Compound & Space group & System & Method & Remark & Result \\
\hline
Zn$_{2}$Ca$_{2}$P$_{3}$ & P-1 & O dopant on a P site (next to 3 Ca and 4 Zn), 1/12 substitution & r2SCAN & - & a 4.021 Å; lattice parameter b 7.802 Å; lattice parameter c 9.396 Å; average distance from the impurity site to the 7 nearest atoms 2.691 Å; relative variation of the volume per atom -0.668 % \\
CsCl-type RuSi & Pm-3m & Cu substituting for Ru, 1 in 16 & PBEsol & - & energy of substitution 2.49 eV \\
Pt$_{2}$TaSSe$_{5}$ & P3m1 & neutral Ta interstitial, pure-element reservoirs, 36-atom supercell & LDA & doubtful: it includes the strain energy of another functional's geometry & defect formation enthalpy ΔH$_{f}$ 0.01 eV \\
Pd$_{3}$S$_{8}$ & R-3 & N dopant on a S site (4-fold site), 1/24 substitution & LDA & doubtful: it includes the strain energy of another functional's geometry & energy of substitution 1.19 eV \\